Calculated properties

WO2I2 (Imm2) was studied in HSE06+D3, where its enthalpy of formation equals -1.17 eV/atom. GeO2 (P-31m) was studied in HSE06, where its enthalpy of formation equals -1.57 eV/atom. When GeO2 (phase not stated) is measured, the formation enthalpy is -2.004 eV/atom (298 K). ordered Na0.5Li0.5CuTe (P2_1/m) was studied in HSE06, where its enthalpy of formation equals -0.65 eV/atom. Within PBEsol, Heusler ScPd2In (Fm-3m) is found to have an enthalpy of formation of -0.86 eV/atom. Within r2SCAN+rVV10, K2S2O3 (Pnma) is found to have an enthalpy of formation of -1.69 eV/atom. As measured, K2S2O3 (phase not stated) has a formation enthalpy of -272.3 kcal/mol. skutterudite CeFe4P12 was studied in r2SCAN, where its enthalpy of formation equals -0.60 eV/atom. WI5Br (C2/m) was studied in rev-vdW-DF2, where its enthalpy of formation equals -0.13 eV/atom. Within r2SCAN, NbReIrGa (F-43m) is found to have an enthalpy of formation of -0.35 eV/atom. Within r2SCAN+rVV10, CaPdCuAl3 (P-6m2) (nonmagnetic calculation) is found to have an enthalpy of formation of -0.55 eV/atom. Tl2TeO3 (Cm) was studied in r2SCAN+rVV10, where its enthalpy of formation equals -0.99 eV/atom. La2Y2OsI4 (C2/c) was studied in r2SCAN, where its enthalpy of formation equals -1.18 eV/atom. Within PBEsol, SrTl7 (Fm-3m) is found to have an enthalpy of formation of -0.14 eV/atom.